Calculated properties

Q: What does r²SCAN+rVV10 with HSE06 band edges give for a substitutional carbon impurity at the antimony site in KSb in P21/c (crystallographic site 4e, x/a = 0.32, y/b = 0.6, z/c = 0.29)?
A: The zero-phonon line (ZPL) for hole capture at q = -1 is 0.98 eV, the relaxation energy E_rel (hole capture, initial charge -1) is 0.31 eV, the mean energy of the phonons coupled to hole capture by a centre of charge -1 is 9 meV, the lower limit of the Huang-Rhys parameter for hole capture at q = -1 is 33.3, the classical barrier for nonradiative hole capture in charge state -1 is 0.35 eV and the PL peak position for radiative hole capture by the -1 charge state is 0.67 eV.

Task: estimate the r²SCAN+rVV10 with HSE06 band edges result for a substitutional lithium impurity at the beryllium site in α-BeI2 (in equilibrium with the host's decomposition products) (remark: further charges may be stable).
Answer: E_form at the VBM (q = 0) 1.57 eV and E_form at the VBM (q = -1) 2.84 eV

Q: What does r2SCAN give for Zn2OSe (110) in I-42d (Zn termination above OSe, from the bulk band edges)?
A: The electron affinity χ is 4.8 eV.

Task: estimate the HSE06 result for LaCuZnP2 (10-12) in P3m1 (P termination above LaCu, from the bulk band edges).
Answer: E_vac − E_VBM 3.9 eV

Task: estimate the r2SCAN result for a self-trapped electron in ScAlTeO6 in P-31c.
Answer: polaron self-trapping energy 0.85 eV, level position below the CBM 2.24 eV, strain energy of the distorted lattice 1.39 eV and hopping barrier 0.54 eV

Task: estimate the r²SCAN with HSE06 band edges result for a substitutional phosphorus impurity at the oxygen site in corundum (Al2O3) (remark: further charges may be stable).
Answer: emission FWHM at 300 K for hole capture in charge state -1 0.78 eV

Q: What does HSE06 give for CaTiSiO5 (110) in C2/c (O termination above CaSiO, from the bulk band edges)?
A: The electron affinity χ is 4.2 eV.

Q: What does r²SCAN with HSE06 band edges give for a missing magnesium atom in MgZn7Se8 in F-43m (remark: further charges may be stable)?
A: The zero-phonon line for electron capture in charge state -1 is 1.40 eV, the E_rel (e⁻ capture at q = -1) is 0.43 eV, the mean phonon energy ħω for electron capture at q = -1 is 19 meV, the HR factor S, lower limit (e⁻ capture, charge state -1) is 22.6, the classical barrier for electron capture by multiphonon emission at a center of charge -1 is 0.54 eV and the luminescence peak if a centre of charge -1 captures an electron radiatively is 0.97 eV.